Computed values

crystal  system  functional  remark  result
Co(iPr-amd)2 adsorbed on Si-terminated CoSi2(111) precovered with 5.4 Cl per nm²  1.49 nm² cell, iPr-amd: N,N'-diisopropylacetamidinate  rev-vdW-DF2  includes a transfer of charge that depends on the cell, and is probably overstated  longest Co-C bond length in the adsorbate 2.36 Å; maximum C–C bond distance in the adsorbate 1.53 Å; longest Co-N bond length in the adsorbate 1.92 Å; longest C-N bond length in the adsorbate 1.47 Å
CoCp2 adsorbed on Co(0001)  -  rev-vdW-DF2  -  longest Co-C bond length in the adsorbate 2.07 Å; maximum C–C bond distance in the adsorbate 1.44 Å
Co(cyclo[C(CHCH3)CHCHCHCH])(EtCp) adsorbed on Al/Co-terminated CoAl(110)  -  rev-vdW-DF2  -  longest Co-C bond length in the adsorbate 2.12 Å; carbon–hydrogen bond length in the adsorbate 1.25 Å